DFT results

Within PBEsol, GeHfTi (space group P4/nmm, No. 129) is found to have a c-axis resistivity scaling figure of merit (ρ_0λ) of 27.11 10⁻¹⁶ Ω m² and a Poisson's ratio from the Hill-averaged bulk and shear moduli of 0.342.
Within r²SCAN, Au₃V (space group P4/mmm, No. 123) (remark: not the ground state; doubtful) is found to have a formation energy per atom of -0.01 eV atom⁻¹.